compound	space group	case	functional	remark	electron effective mass m* [m₀]
HfSSe	Cm, no. 8	2D slab, 2 layers	GLLB-SC	doubtful	0.44
HfZrTi2O8	Pm	-	optB88-vdW	doubtful	1.67
Bi2Te3	R-3m	sheet, 1 layer	PBE+D3(BJ)	-	0.09
Sc3Al2N5	Immm, no. 71	-	PBE	doubtful	0.35